Calculated properties

| compound | case | theory | remark | C_Q (e²qQ/h) of ⁶⁷Zn [MHz] | EFG asymmetry parameter η |
|---|---|---|---|---|---|
| InGaZnO$_{4}$ in the amorphous phase | Zn atom (neighbours O at 1.93, 1.98, 2.07 and 2.14 Å; nearest metal Ga at 3.06 Å; 2.06 Å from the defect) at an O vacancy (charge +2; the missing O was bonded to 1 Ga and 3 Zn; nearest metals Zn at 2.1 Å, Zn at 2.1 Å, Ga at 2.1 Å, Zn at 2.3 Å and Ga at 3.1 Å) | LAK on r²SCAN geometries | such values missed their lab check; a learned potential made the glass | -14.9 | 0.85 |